Computed values

- TlRbI2Br2 in Ama2: hybrid DFT (HSE06) cell volume per atom 50.3 Å³ per atom
- ZrNiSe5 in Pnma: r2SCAN+rVV10 cell volume per atom 22.6 Å³ per atom